Calculated properties

crystal	symmetry	system	theory	remark	result
Zn2HgS2Te	I-4m2	at a pressure of 1.5 GPa	GLLB-SC	-	hole mass (harmonic mean over directions) 0.217 m_e
LiCr2IO6	R3	-	r2SCAN	doubtful	hole mass (harmonic mean over directions) 3.225 m_e
ordered AcLu2O4I0.5Br0.5	I4/mmm	-	r2SCAN	-	hole mass (harmonic mean over directions) 1.454 m_e
MgNbFeAl	F-43m	-	LDA	doubtful	hole mass (harmonic mean over directions) 0.898 m_e
CsHI2	I4/mcm	-	r2SCAN+SOC	-	hole mass (harmonic mean over directions) 0.813 m_e
ordered In0.5Ga0.5Te	P3m1	-	TASK	-	hole mass (harmonic mean over directions) 0.299 m_e
C7H8N4Te	P21	-3% biaxial strain in the (010) plane	r2SCAN+D3(BJ)	doubtful	hole mass (harmonic mean over directions) 2.891 m_e
rhombohedral double perovskite Ba2BiSbO6	-	-	r2SCAN	-	hole mass (harmonic mean over directions) 0.766 m_e
Na3TeF	Pm-3m	-	LDA	-	hole mass (harmonic mean over directions) 0.733 m_e
chalcopyrite-type CuPN2	-	(100) plane strained biaxially by -0.8%	r2SCAN	doubtful	hole mass (harmonic mean over directions) 2.044 m_e
C2N2S3	Pnma	-	rVV10	-	hole mass (harmonic mean over directions) 2.742 m_e
Ga5Al3TeSe7	P3m1	-1.5% biaxial strain in the (0001) plane	r2SCAN+D3(BJ)	-	hole mass (harmonic mean over directions) 0.271 m_e; energy relative to the unstrained cell 4.674 meV/atom; mean in-plane stress, positive in tension -1.937 GPa
C4H4N2O3	P-1	-	r2SCAN+D4	doubtful	hole mass (harmonic mean over directions) 4.285 m_e
In5GaAlN7	R3m	-1.5% [0001] uniaxial strain	PBEsol	doubtful	hole mass (harmonic mean over directions) 0.660 m_e
C3Se2	Cmce	-	r2SCAN	-	hole mass (harmonic mean over directions) 0.619 m_e
SiN2	Pa-3	+2.4% uniaxial strain along [001]	HSE06	doubtful	hole mass (harmonic mean over directions) 0.664 m_e